bare Mo(110) vs. a-SiO2 (4.1 OH/nm²), initial uptake of MoOCl4 after the inhibitor acetylacetone (enol) (100 Pa; a layer with a one-molecule gap in each cell wherever it stays), precursor supplied at 10 Pa | transition-state theory on rev-vdW-DF2//r2SCAN+rVV10 (no better than guessing on published processes) (remark: this method missed its lab check on sticking probabilities; first steps on ideal surfaces, not a film's selectivity; one patch of a glass that a learned potential made; the slab has a lower form; this approach missed its lab check on selectivity; uptake on Mo(110) may be too high) | log10 of the uptake rate on Mo(110) over that on SiO2 (250 °C) 2.3 | log10 of the uptake rate on Mo(110) over that on SiO2 (400 °C) 2.9 | log10 of the uptake rate on Mo(110) over that on SiO2 (550 °C) 3.2